First-principles data

With ωB97M-V//ωB97X-D3(BJ), we obtain for the gas-phase dissociative ionization e⁻ + W(vinyl)F5 → W(vinyl)F4 + F⁺ + 2 e⁻ (remark: not checked against measurements) a reaction threshold energy from thermochemistry at 0 K of 21.49 eV.